DFT results

Formula, System, Theory, Remark, Result
MgO with a hydroxylated (111) face carrying bridging OH at an areal density of 13.1 nm⁻², "O atom (bonded to O of the surface; accepting 2 H bonds from O) of adsorbed atomic O, at a coverage of 1.09/nm²", r2SCAN+rVV10, "at best metastable, as a reacted form is lower", O–O bond length to the surface 1.50 Å; length of the shortest hydrogen bond accepted from O (H to acceptor) 1.90 Å; height above the topmost non-hydrogen atom of the adsorbate-free surface 1.5 Å
amorphous In-Ga-Zn oxide (In:Ga:Zn = 3:1:2), "O atom (bonded to 2 In and 2 Zn; to 2 In and 1 Zn without the defect; 2.59 Å from the defect) at interstitial H (charge -1; as H on metal; nearest metals Zn at 1.7 Å, In at 1.9 Å, In at 2.8 Å, Zn at 3.0 Å and Zn at 3.2 Å)", LAK on r2SCAN geometries, such values missed their lab check; a learned potential made the glass; usually not the lowest form at this charge; includes a lasting rearrangement of the glass, oxygen-17 quadrupolar coupling C_Q 2.55 MHz